Simulation summary

Task: estimate the r2SCAN+rVV10 result for SnCdAg2Se2S2 (space group C2).
Answer: crystal density 5.39 g/cm³, energy relative to the most stable decomposition products 20 meV/atom and energy of cohesion 3.23 eV atom⁻¹